Calculated properties

According to MACE-MPA-0 (machine-learned potential), FeSi2 [I4/mmm] (remark: doubtful: the cell is unstable against strain in DFT) has a compression modulus of 161 GPa. Experiment gives FeSi2 (Cmce) a bulk modulus of 243.5 GPa.